Within DFT-r2SCAN, a Ga atom (with a share of the trapped electrons; neighbours O at 1.86, 1.88 and 2.03 Å; nearest metal Ga at 2.72 Å; 1.51 Å from the defect) at an O vacancy (charge 0; the missing O was bonded to 2 Ga and 1 Zn; nearest metals Ga at 1.5 Å, Ga at 1.7 Å, Zn at 2.6 Å, Zn at 3.2 Å and Ga at 3.6 Å) in amorphous ternary oxide containing gallium and zinc in a mole ratio of 2 to 1 (remark: not checked against measurements; a learned potential made the glass; with the core hole its sign may differ) is found to have an initial-state ΔBE(Ga 1s) vs. the Ga mean in the defect-free film of 0.40 eV and an initial-state Ga 1s core-level shift (CLS) from the same atom's binding energy in the pristine structure of 0.31 eV.
Within DFT-PBEsol, tin atoms randomly occupying tungsten lattice sites in W (Im$\bar{3}$m) (3.0 per 100 lattice sites) is found to have a typical d$_{NN}$(Sn–Sn) of 5.35 Å, a typical d$_{NN}$(Sn→W) of 2.78 Å and a typical d$_{NN}$(W–W) of 2.71 Å.